Q: What does PBE0 give for a nearest-neighbor In(Hf)–Si(Hf) pair in baddeleyite-type hafnium oxide (remark: some electrons of In_Hf–Si_Hf(-3) may be the host's own; some electrons of Si_Hf(-2) may be the host's own)?
A: The binding energy (positive if they attract) (In_Hf(-1) + Si_Hf(-2) → In_Hf–Si_Hf(-3)) is -0.15 eV.

Q: What does r²SCAN give for the (021) surface plane of Ti3GaC (Cmcm) (half a layer of Ti termination above Ga)?
A: The work function is 3.94 eV.

Task: estimate the r²SCAN result for the (10-2) surface of BaBi2B4O10 (P21/c) (ending in O over B, from the bulk band edges).
Answer: electron affinity 1.79 eV

Task: estimate the r²SCAN+rVV10 with HSE06 band edges result for the F(Se) defect in Cd4TeSe3 (Pmm2) (Wyckoff 1d, x = 0.5, y = 0.5, z = 0.28, most favourable chemical potentials for this defect).
Answer: formation energy with Fermi level in mid gap 0.85 eV

Task: estimate the r²SCAN result for the (10-11) surface plane of corundum-type gallium oxide (O termination above Ga).
Answer: surface energy 1.65 J/m²

Task: estimate the HSE result for the (100) surface plane of Cu4Mo5O17 (P-1) (half a layer of O termination above O, half a layer of O and O, from the bulk band edges).
Answer: electron affinity 4.75 eV

Q: What does HSE give for the v(O) defect in AuAsOS (P21) (site 2a: 0.08 -0.08 0.47) (remark: further charges may be stable)?
A: The transition level above valence band (+2/+1) is 0.30 eV, the transition level below conduction band (+2/+1) is 2.57 eV, the transition level above valence band (+1/0) is 0.56 eV and the transition level below conduction band (+1/0) is 2.31 eV.

Task: estimate the r²SCAN on a learned potential's paths result for migration of the titanium vacancy in α-titanium (path: the easiest).
Answer: migration barrier 0.59 eV

Q: What does r²SCAN give for the neutral v(C) defect in Al7C3N3 (P63mc) (Wyckoff 2a, (x, y, z) = (0, 0, 0.06), C-rich chemical potentials)?
A: The formation energy is 0.86 eV.

Q: What does r²SCAN give for the (201) surface plane of U2Pt2In (P4/mbm) (Pt termination above U)?
A: The work function is 3.36 eV.

Q: What does HSE give for the H(i) defect in BeCdSi2P4 (I-4)?
A: The transition level above valence band (+1/-1) is 1.41 eV and the transition level below conduction band (+1/-1) is 0.65 eV.

Task: estimate the HSE result for the H(i) defect in InAl3Sb4 (P-43m).
Answer: transition level above valence band (+1/-1) 0.70 eV and transition level below conduction band (+1/-1) 0.81 eV

Task: estimate the HSE result for the (11-1) surface plane of AgAlSeS (Cc) (Ag termination above S, from the bulk band edges).
Answer: electron affinity 3.68 eV

Q: What does r²SCAN with HSE06 band edges give for the F(O) defect in BaLu2O4 (Pnma) (Wyckoff site 4c, atomic coordinates 0.39, 0.25, 0.52)?
A: The transition level above valence band (+1/0) is 4.67 eV and the transition level below conduction band (+1/0) is 0.03 eV.

Task: estimate the r²SCAN+rVV10 result for the (111) surface of InTe (Fm-3m) (ending in In over Te).
Answer: work function 4.15 eV

Task: estimate the r²SCAN+U result for the (0001) surface plane of MgNiO3 (R-3) (Mg termination above 3 O).
Answer: outer atoms move out from slab middle (Mg) -1.01 Å

Q: What does r²SCAN give for the (001) surface of LaCoSb2 (P4/nmm) (ending in 2 Sb over La)?
A: The work function is 5.08 eV.

Task: estimate the r²SCAN with HSE06 band edges result for the In(Cd) defect in Cu2CdSiTe2S2 (Fmm2).
Answer: emission width at 300 K (hole capture at charge 0) 0.34 eV

Q: What does r²SCAN give for the (101) surface plane of CeMg2Si2-type BaPd2As2 (half a layer of Pd termination above As)?
A: The outer atoms move out from slab middle (Pd) is -0.23 Å.

Q: What does r²SCAN+U+rVV10 give for Fe(H2PO4)2·2H2O (P21/c)?
A: The magnetic moment is 0.00 μB per atom.

Task: estimate the r²SCAN result for the (102) surface of KCu4S3 (P4/mmm) (ending in Cu over Cu and S).
Answer: surface energy 0.28 J/m²

Task: estimate the r²SCAN with HSE06 band edges result for the v(Ga) defect in Zn2GaPN4 (I-4).
Answer: emission width at 300 K (electron capture at charge -2) 0.58 eV

Task: estimate the HSE result for the v(Ir) defect in IrPS (P213) (remark: further charges may be stable).
Answer: transition level above valence band (0/-1) 1.43 eV, transition level below conduction band (0/-1) 1.28 eV, transition level above valence band (-1/-2) 1.77 eV, transition level below conduction band (-1/-2) 0.94 eV, transition level above valence band (-2/-3) 2.02 eV and transition level below conduction band (-2/-3) 0.69 eV

Q: What does HSE give for the Ga(Ge) defect in lithium hexafluorogermanate (P42/mnm) (remark: further charges may be stable)?
A: The transition level above valence band (0/-1) is 1.32 eV and the transition level below conduction band (0/-1) is 7.49 eV.